Computed values

compound & space group & case & theory & remark & result \\
\hline
CaSnP$_{2}$ & I$\bar{4}$2d & - & DSH & - & calculated energy band gap 2.21 eV \\
YSc$_{2}$S$_{3}$ & P$\bar{3}$m1 & - & r2SCAN+SOC & - & volume per atom 18.8 Å^3/atom \\
Cr$_{2}$InGaO$_{6}$ & Pm & - & BEEF-vdW & - & net magnetic moment μ 0.60 μB/atom \\
ZrSn$_{2}$S$_{4}$Se$_{2}$ & Cm & ε$_{biax}$ = +0.75% in the (010) plane & DFT-LDA & - & volume per atom 23.1 Å^3/atom \\
NaMgBi & R$\bar{3}$m & - & DFT (PBEsol) & - & calculated E$_{g}$ (direct) 0.175 eV \\
KIBr$_{2}$ & R$\bar{3}$m & - & TASK & doubtful & directional harmonic mean hole mass ⟨1/m$_{h}$*⟩⁻¹ 2.292 m₀ \\
Sc$_{2}$Ti$_{2}$BiSb & I4mm & - & TM & - & E$_{form}$ -0.63 eV atom⁻¹ \\
SrCaAuSb & F$\bar{4}$3m & - & rSCAN & - & directional harmonic mean hole mass ⟨1/m$_{h}$*⟩⁻¹ 0.119 m₀ \\